polar orthorhombic (Pca21) HfO2 with Al on 6.25% of the cation sites and compensating vacancies on 1.56% of the O sites, (001) film at -2% biaxial strain, one quasi-random Hf30Al2O63 cell, single domain, axis 1 the long one and 3 along the polarization as counted from fluorite by LDA (remark: not checked against measurements) -> piezoelectric constant e33 -0.41 C/m², piezoelectric constant e31 0.09 C/m², piezoelectric constant e32 -1.32 C/m², piezoelectric constant e15 0.19 C/m², piezoelectric constant e24 1.13 C/m²
wurtzite Al0.67Sc0.33N with Ga on 16.7% of the cation sites, stress-free, one quasi-random Al24Sc16Ga8N48 cell, single domain by HSE06 (remark: not checked against measurements) -> piezoelectric constant e33 2.31 C/m², piezoelectric constant e31 -0.69 C/m², piezoelectric constant e15 -0.24 C/m², piezoelectric constant e31,f of a clamped film -2.08 C/m²
wurtzite GaN with Zn on 12.5% of the cation sites and Si on 12.5% of the cation sites, stress-free, one quasi-random Ga36Zn6Si6N48 cell, single domain by PBEsol (remark: not checked against measurements) -> piezoelectric constant e33 0.71 C/m², piezoelectric constant e31 -0.43 C/m², piezoelectric constant e15 -0.29 C/m², piezoelectric constant e31,f of a clamped film -0.61 C/m²
polar orthorhombic (Pca21) Hf0.5Zr0.5O2 with La on 6.25% of the cation sites and compensating vacancies on 1.56% of the O sites, stress-free, one quasi-random Hf15Zr15La2O63 cell, single domain, axis 1 the long one and 3 along the polarization as counted from fluorite by PBEsol (remark: not checked against measurements) -> piezoelectric constant e33 -1.46 C/m², piezoelectric constant e31 -1.50 C/m², piezoelectric constant e32 -1.62 C/m², piezoelectric constant e15 -0.28 C/m², piezoelectric constant e24 0.67 C/m²
polar orthorhombic (Pca21) ZrO2 with Y on 12.5% of the cation sites and compensating vacancies on 3.12% of the O sites, stress-free, one quasi-random Zr28Y4O62 cell, single domain, axis 1 the long one and 3 along the polarization as counted from fluorite by LDA (remark: not checked against measurements; a more distorted form of the stress-free polar phase is lower) -> piezoelectric constant e33 -0.96 C/m², piezoelectric constant e31 1.43 C/m², piezoelectric constant e32 -1.11 C/m², piezoelectric constant e15 0.17 C/m², piezoelectric constant e24 0.92 C/m²
polar orthorhombic (Pca21) HfO2 with Ba on 3.12% of the cation sites and compensating vacancies on 1.56% of the O sites, (111) film at -3% biaxial strain, one quasi-random Hf31BaO63 cell, single domain, axis 1 the long one and 3 along the polarization as counted from fluorite by r2SCAN (remark: not checked against measurements) -> piezoelectric constant e33 -2.03 C/m², piezoelectric constant e31 -1.36 C/m², piezoelectric constant e32 -1.93 C/m², piezoelectric constant e15 -0.16 C/m², piezoelectric constant e24 0.68 C/m²
polar orthorhombic (Pca21) ZrO2 with Ga on 6.25% of the cation sites and compensating vacancies on 1.56% of the O sites, stress-free, one quasi-random Zr30Ga2O63 cell, single domain, axis 1 the long one and 3 along the polarization as counted from fluorite by HSE06 (remark: not checked against measurements) -> piezoelectric constant e33 -1.04 C/m², piezoelectric constant e31 -1.63 C/m², piezoelectric constant e32 -1.79 C/m², piezoelectric constant e15 -0.29 C/m², piezoelectric constant e24 0.90 C/m²
polar orthorhombic (Pca21) Hf0.5Zr0.5O2 with Sc on 6.25% of the cation sites and compensating vacancies on 1.56% of the O sites, (111) film at +3% biaxial strain, one quasi-random Hf15Zr15Sc2O63 cell, single domain, axis 1 the long one and 3 along the polarization as counted from fluorite by r2SCAN (remark: not checked against measurements) -> piezoelectric constant e33 -2.30 C/m², piezoelectric constant e31 -4.74 C/m², piezoelectric constant e32 -3.09 C/m², piezoelectric constant e15 -0.55 C/m², piezoelectric constant e24 0.76 C/m²